First-principles data

* BaNi2Sn2O7 [I4/mmm], F substituting for O (6-fold site), 1 in 14: PBEsol+DMFT (remark: not the ground state) highest long-lived on-site d-electron moment in the paramagnetic (PM) phase 1.906 μ_B, highest instantaneous on-site magnetic moment of the d electrons 1.932 μ_B
* Ca2Mn2O2SSe [P1], neutral O vacancy (site 2 of 2), 32-atom cell: PBEsol+DMFT highest long-lived on-site d-electron moment in the paramagnetic (PM) phase 4.831 μ_B, highest instantaneous on-site magnetic moment of the d electrons 4.849 μ_B
* S₈SnTaTiV [P2/m]: PBEsol+DMFT highest long-lived on-site d-electron moment in the paramagnetic (PM) phase 1.738 μ_B, highest instantaneous on-site magnetic moment of the d electrons 2.289 μ_B, quasiparticle mass enhancement 3.087
* Mn₂O₇Ta₂ [C2/m], (1 1 0) face, thickness t = 10.5 Å: PBEsol+DMFT (remark: not the ground state) highest long-lived on-site d-electron moment in the paramagnetic (PM) phase 4.855 μ_B, highest instantaneous on-site magnetic moment of the d electrons 4.870 μ_B